DFT results

According to GGA-PBEsol, MgLa2CoAu (space group #123) has an electronic density of states near the Fermi level (within about 0.2 eV) of 0.618 states/eV per atom.
According to DFT-LDA, YCuZnAl2 (space group #107) has an electronic density of states near the Fermi level (within about 0.2 eV) of 0.400 states/eV per atom.
At the vdW-DF-C09 level, MoAu7 (space group #187) shows an electronic density of states near the Fermi level (within about 0.2 eV) of 0.623 states/eV per atom.
According to DFT-LDA, AgNi2VS4 (space group #111) (+2% biaxial strain in the (001) plane, other dimensions held) (remark: doubtful: the smearing may have much effect on the result) has an electronic density of states near the Fermi level (within about 0.2 eV) of 1.156 states/eV per atom and a largest on-site spin moment of 0.000 Bohr magnetons.